DFT results

1. Ti6CuGa2 [P-62m], Mg substituting for Ti (12-fold site), 1 in 18: r²SCAN+SOC DOS within ~0.4 eV of EF 1.003 states/eV per atom